rev-vdW-DF2 gives SnPtS₃Se (Pm) a directional harmonic mean hole mass ⟨1/m_h*⟩⁻¹ of 0.425 m₀ and a median optical transition energy E_med of 2.912 eV.
rev-vdW-DF2 gives SnGeO₃ (P2₁/m) (remark: doubtful: it relaxed to a cell whose proportions differ from the given one's by over 8%) a directional harmonic mean hole mass ⟨1/m_h*⟩⁻¹ of 1.105 m₀.
HSE06+D3 gives Kr (P6₃/mmc) (ε_[1-100] = +2%, uniaxial) (remark: doubtful) a directional harmonic mean hole mass ⟨1/m_h*⟩⁻¹ of 3.148 m₀.
HISS+SOC predicts that CaTaNO₂ (P4mm) (remark: doubtful) has a directional harmonic mean hole mass ⟨1/m_h*⟩⁻¹ of 0.632 m₀.
DFT-PBEsol predicts that Pb₂Y₂ZnW₂O₁₂ (R-3) has a directional harmonic mean hole mass ⟨1/m_h*⟩⁻¹ of 0.954 m₀.
LAK gives Na4MgSi2Se6 (C2) (remark: doubtful) a directional harmonic mean hole mass ⟨1/m_h*⟩⁻¹ of 1.432 m₀.
rMS-RPBEl predicts that CsTlSe (P4/nmm) has a directional harmonic mean hole mass ⟨1/m_h*⟩⁻¹ of 1.672 m₀ and a median optical transition energy E_med of 3.850 eV.
AM05 gives SiSn (I-4) a directional harmonic mean hole mass ⟨1/m_h*⟩⁻¹ of 0.097 m₀.
DFT-r2SCAN predicts that ZnGaAlSe₃Te (P1) has a directional harmonic mean hole mass ⟨1/m_h*⟩⁻¹ of 0.367 m₀.
r²SCAN+D3(BJ) gives TeAsCl (C2/m) (remark: doubtful: the gap is so narrow that the bands may be inverted) a directional harmonic mean hole mass ⟨1/m_h*⟩⁻¹ of 0.529 m₀.
MS0 predicts that BaSr₃S₄ (P4/mmm) has a directional harmonic mean hole mass ⟨1/m_h*⟩⁻¹ of 0.614 m₀.
DFT (LDA) predicts that SnHg₂ZnTe₄ (R3m) has a directional harmonic mean hole mass ⟨1/m_h*⟩⁻¹ of 0.385 m₀.